W$_{6}$PCl$_{17}$ (C2)
functional: r2SCAN+U+rVV10
energy offset ΔE to the next same-spin valence band: 0.00 eV

C$_{9}$H$_{12}$ClCuN$_{5}$O$_{6}$ (P-1)
functional: r2SCAN+rVV10
energy offset ΔE to the next same-spin valence band: 0.05 eV
energy separation between the spin-up and spin-down valence-band maxima: 0.02 eV

Rb$_{2}$LiAgF$_{6}$ (Fm-3m)
functional: r2SCAN
energy offset ΔE to the next same-spin valence band: 0.17 eV

CaV$_{5}$O$_{7}$ (P2$_{1}$/m)
functional: r2SCAN+U
energy offset ΔE to the next same-spin valence band: 0.00 eV

Rb$_{2}$PbPdBr$_{6}$ (Fm-3m)
functional: r2SCAN+rVV10
energy offset ΔE to the next same-spin valence band: 0.55 eV

KLiPuCl$_{6}$ (P-31c)
functional: r2SCAN+rVV10
energy offset ΔE to the next same-spin valence band: 0.00 eV

Li$_{4}$TaVO$_{6}$ (C2)
functional: r2SCAN+U
energy offset ΔE to the next same-spin valence band: 0.00 eV

Ba$_{3}$Mn$_{2}$ZrO$_{9}$ (P6$_{3}$/mmc)
functional: r2SCAN+U
energy offset ΔE to the next same-spin valence band: 0.00 eV